Calculations on the O atom (of those within 4 Å) whose 1s level changes most at an O vacancy (charge +2) in a-In-Ga-O (cation ratio In:Ga = 1:5) with r2SCAN ΔSCF (remark: not checked against measurements; a learned potential made the glass; without the cell's charged background, about 0.2 eV higher per unit of positive charge; some sites aren't minima in HSE06; most sites include a lasting rearrangement of the glass) yield a mean O 1s core-level binding-energy shift over 38 sites (relative to the O mean in the defect-free film) of 0.41 eV, a XPS binding-energy shift of O 1s from the oxygen average in the defect-free film (lowest value among 38 sites) of -1.08 eV, an O 1s core-level binding energy shift relative to the O average in the defect-free film (maximum over 38 sites) of 1.31 eV, an avg. ΔBE(O 1s) (4 sites bonded to 2 Ga, vs. mean O BE of the defect-free film) of -0.87 eV, an avg. ΔBE(O 1s) (20 sites bonded to 3 Ga, vs. mean O BE of the defect-free film) of 0.76 eV and an average O 1s binding energy of the 4 sites bonded to 2 In and 2 Ga minus the average for O in the defect-free film of 0.67 eV.